Simulation summary

formula  symmetry  case  method  calculated bandgap [eV]  experiment
orthorhombic perovskite GaLaO3  -  +1.2% shear strain between [100] and [010]  DFT (PBEsol)  3.7  unstrained GaLaO3 (orthorhombic perovskite, Pnma): band gap 4.4 eV
TaHf3CN3  #123  -  HISS  0.0  -
ScTa2Ga4  I4/mmm  -  DFT-LDA  0.0  -
Ga3P2As  P-4m2  on the lattice of In3P2As  HSE06 hybrid DFT  0.3  -